DFT results

Q: What does r2SCAN + transition-state theory with a kT/h prefactor give for a regular O atom near the interface of amorphous SiO2 on amorphous InGaZnO4 (model 2) (2.3 Å into the amorphous InGaZnO4 from interface 1, total charge +1, reaction: O-H → H on another O, sought towards the channel's middle) (remark: one path at one site in one model; not checked against measurements)?
A: The log10(k_forward [s⁻¹]), ZPE included, at 125 °C is -2.3, the log10(k_forward [s⁻¹]), ZPE included, at 400 °C is 4.1, the log10 k_r (s⁻¹, ZPE-corrected, T = 125 °C) is 6.9 and the log10 k_r (s⁻¹, ZPE-corrected, T = 400 °C) is 9.6.

Task: estimate the LAK on r2SCAN geometries result for an H atom (of a hydroxyl; nearest O at 1.007 and 1.53 Å; its O has Zn at 2.01 Å (which has 5 O), Zn at 2.04 Å (4 O), Zn at 2.08 Å (5 O)) at interstitial H (charge +1; as a hydroxyl; nearest metals Zn at 2.3 Å, Zn at 2.3 Å, Zn at 2.5 Å, In at 2.6 Å and In at 2.7 Å) in non-crystalline In–Ga–Zn oxide with [In]:[Ga]:[Zn] = 3:1:2 (remark: such values missed their lab check, which had only other elements; a learned potential made the glass).
Answer: quadrupolar coupling C_Q(²H) 0.165 MHz and quadrupolar asymmetry 0.07

Task: estimate the LAK on r2SCAN geometries result for an O atom (bonded to 4 In; 3.02 Å from the defect) at interstitial H (charge +1; as a hydroxyl; nearest metals Zn at 2.5 Å, In at 2.6 Å, In at 2.7 Å, In at 2.9 Å and In at 3.2 Å) in non-crystalline In–Ga–Zn oxide with [In]:[Ga]:[Zn] = 2:1:1 (remark: such values missed their lab check; a learned potential made the glass).
Answer: ¹⁷O C_Q 2.44 MHz

Q: What does harmonic transition-state theory on optB88-vdW//rev-vdW-DF2 give for the reaction CH3CH2I* → C2H5* + I* on Ru(0001) (remark: the same calculation in rev-vdW-DF2 missed its lab check on barriers; further bonds break past the saddle)?
A: The log10 of the rate constant of the forward reaction in s⁻¹ at 200 °C is 12.6, the log10 of the rate constant of the forward reaction in s⁻¹ at 300 °C is 12.7, the log10 of the rate constant of the forward reaction in s⁻¹ at 400 °C is 12.7, the log₁₀(k_−1/s⁻¹), reverse step, per site with θ = 1 for each reacting adsorbate, T = 300 °C is -0.3 and the base-10 logarithm of the reactive sticking coefficient at 300 °C is 0.0.

Q: What does r2SCAN+rVV10 give for a free-standing slab model of the anatase (I41/amd) TiO2 (112) surface containing 6 cation layers (1 O removed per 29 Å² of each surface, with 2 Cl added in place of each) (remark: not checked against measurements)?
A: The surface stress along the 5.34 Å cell edge (tensile positive) is -2.15 N/m, the surface stress σ_s perpendicular to the 5.34 Å cell vector (negative if compressive) is -1.94 N/m and the magnitude of the surface shear stress along the 5.34 Å cell edge is 0.25 N/m.

Task: estimate the DFT-HSE06 result for O-vacancy defect near the interface between HfO2 and Si(001) (within the amorphous HfO2 layer, 2.7 Å from its boundary with the upper (001) face of Si (interface 1), bonded neighbors of the site: 3 Hf) (remark: one site in one model; one charge is only metastable; a nearby site is lower; a lower state of another sort isn't counted; not converged with the cell's size; a lower structure may be missing; this method missed its lab check).
Answer: energy of the +2/+1 charge transition level above the valence-band maximum of silicon 1.63 eV, distance of the (+2/+1) trap level below E_C of Si -0.50 eV, trap energy E_T − E_V for the +2/+1 transition, with respect to the a-HfO2 valence band 3.89 eV, E_C − E_t (+2/+1, a-HfO2) 1.66 eV, energy of the +2/0 charge transition level above the valence-band maximum of silicon 1.46 eV and distance of the (+2/0) trap level below E_C of Si -0.33 eV

Q: What does PBEsol + SOC + Landauer transport give for the Σ33 (554)[1-10] symmetric tilt grain boundary in bcc W (remark: the same calculation in r2SCAN missed its lab check)?
A: The ASR (area-specific resistance) is 1.62 fΩ m², the mean electron reflection probability is 56.2 % and the areal Landauer conductance is 0.3461 ×10¹⁵ S/m².

Q: What does r2SCAN+rVV10 give for the reaction SiHCl3(g) → SiHCl2* + Cl* (dissociative adsorption; SiHCl2 goes to the Ge atom and Cl to the Si atom) at the two atoms of one dimer (bare Si and bare Ge) on otherwise H-passivated Si(001)-2×1 surface (in-plane supercell area 2.36 nm²)?
A: The difference in zero-point energy between the transition state and the adsorbed state is -0.01 eV, the zero-point vibrational contribution to the energy of the activated complex, relative to the separated reactants is 0.00 eV, the ΔZPE_ads before reaction is 0.01 eV and the ΔZPE of reaction (separated reactants → product) is 0.02 eV.